At the HSE06 (relaxed in HSE06) level, interstitial hydrogen in amorphous indium tin zinc oxide (In:Sn:Zn = 3:1:2) (EF at the CBM, referenced to ½H2) (remark: a learned potential made the glass; the activation energy is too high, to judge by measurements on In-Ga-Zn oxides) shows a standard deviation over samples of the lowest formation energy plus long-range migration barrier (charge +1) of 0.11 eV. According to r2SCAN, interstitial H in amorphous In2O3 (in cells of 150 atoms) (EF at the CBM, referenced to ½H2) (remark: a learned potential made the glass; the activation energy is too high, to judge by measurements on In-Ga-Zn oxides) has a standard deviation over samples of the lowest formation energy plus long-range migration barrier (charge +1) of 0.06 eV.